Computed values

Within r²SCAN, LaCoSi [I41md] is found to have a min. optical phonon freq. at Γ (imag. as negative) of 44.15 cm^-1.
tetragonal caesium tetrachloropalladate(II) [P4/mmm, No. 123] was studied in GGA-PBEsol, where its min. optical phonon freq. at Γ (imag. as negative) equals 55.43 cm^-1 and its lattice thermal conductivity in the c direction at 300 K equals 0.623 W/mK.
4H-carborundum (sheared by +4.5% between the [0001] and [1$\bar{1}$00] axes) was studied in DFT-LDA, where its min. optical phonon freq. at Γ (imag. as negative) equals 189.5 cm^-1.
Within r²SCAN, monoclinic Hg$_{2}$As$_{3}$Br [C2/c, No. 15] is found to have a min. optical phonon freq. at Γ (imag. as negative) of 29.17 cm^-1, an orientation-averaged phonon thermal conductivity at 300 K of 1.031 W/mK and a mean κ$_{lat}$ of the monoisotopic crystal at T = 300 K of 1.033 W/mK.
TiCu3 [Pmmn] (-1.5% uniaxial strain along [100]) was studied in PET-OMAD-S (machine-learned potential), where its min. optical phonon freq. at Γ (imag. as negative) equals 107.3 cm^-1.
Within SevenNet-l3i5+D3(BJ) (machine-learned potential), AuPS2 [Pm] (remark: doubtful: it relaxed to a cell whose proportions differ from the given one's by over 8%) is found to have a min. optical phonon freq. at Γ (imag. as negative) of 79.34 cm^-1.
Within GGA-PBEsol, tetragonal Rb$_{2}$PoBr$_{6}$ [I4/m, No. 87] is found to have a min. optical phonon freq. at Γ (imag. as negative) of 19.16 cm^-1, a mean electronic dielectric constant ε$_{∞}$ of 3.987, a long-wavelength index of refraction (isotropic average) of 1.997 and a refractive index difference n$_{e}$ − n$_{o}$ of -0.020.
orthorhombic Ge$_{2}$Se [Cmcm, No. 63] (at 2 gigapascals) was studied in r²SCAN+rVV10, where its min. optical phonon freq. at Γ (imag. as negative) equals 47.07 cm^-1.